We ran DFT (r2SCAN) on Pb₄Sn₃Se₂Te₅ in R3m and found that its electron effective mass is 0.15 m_e.
We ran SevenNet-l3i5 (machine-learned potential) on Co₂PtPd in P4/mmm (ε_[001] = -1%, uniaxial) and found that its volume is 13.5 Å³/atom.